orthorhombic Co₂F₅O₁₅V₈ (Amm2)
functional: PBE+U
largest local magnetic moment (spin contribution): 2.690 Bohr magnetons

orthorhombic BiCr₄LiO₈ (Imm2)
functional: PBE
largest local magnetic moment (spin contribution): 2.704 Bohr magnetons

hexagonal Mn₂SeTe (P6̄m2), biaxial ε∥ = -1.6%, (0001) plane
functional: r2SCAN
largest local magnetic moment (spin contribution): 4.228 Bohr magnetons

cubic Bi₄Cr₃O₁₂Sr (Im3̄)
functional: r2SCAN
largest local magnetic moment (spin contribution): 3.470 Bohr magnetons